With DD-r2SCANH with spin-orbit coupling, we obtain for tetragonal barium peroxide (space group I4/mmm) a computed band gap of 5.27 eV.
With r2SCAN+rVV10, we obtain for the (102) surface of CsZn4P3 (space group P4/mmm) a surface energy of 0.52 J/m2.
With r2SCAN, we obtain for KLi4Pb8 (space group I4/mmm) a net moment of 0.00 μB/atom.
Calculations on MoTeSe (space group Cm) with HSE06 yield a computed least direct gap of 1.56 eV.
With r2SCAN+U, we obtain for Ca2NiTeO6 (space group P21/c) (remark: without scattering by spins) a lattice thermal conductivity along a at 300 K by the Boltzmann equation in r2SCAN+U of 5.59 W/(m K), a lattice thermal conductivity along b at 300 K by the Boltzmann equation in r2SCAN+U of 5.31 W/(m K), a lattice thermal conductivity along c at 300 K by the Boltzmann equation in r2SCAN+U of 5.70 W/(m K), a lattice thermal conductivity in its best direction at 300 K by the Boltzmann equation in r2SCAN+U of 6.26 W/(m K) and a mean lattice thermal conductivity with one isotope of each element at 300 K by the Boltzmann equation in r2SCAN+U of 5.72 W/(m K).
Calculations on Ba3Sb2P (space group P-62m) with r2SCAN's bands fitted to HSE06's (with spin-orbit coupling) yield a band gap of the bands used, in HSE06 with spin-orbit coupling of 0.65 eV.
With r2SCAN with independent particles and HSE06's gap, at long wavelengths, we obtain for Cu2MgSiTe4 (space group I-42m) a long-wave birefringence by independent particles of 0.128 and a long-wave refractive index by independent particles of 2.93.
With r2SCAN, for the best-conducting or the mean polarisation, we obtain for Y4Ga2O (space group I4/mmm) (remark: above a zero of ε1 at 0.38 eV that is too damped to count) an energy of the lowest plasmon for the best-conducting or the mean polarisation of 12.89 eV.